Computed values

Within GGA-PBEsol, Al4AuPt5Ca2 (Cmmm, No. 65) (under uniaxial strain of +1.5% in the [001] direction, other dimensions fixed) is found to have an applied uniaxial stress (σ > 0 for tension) of 3.977 GPa.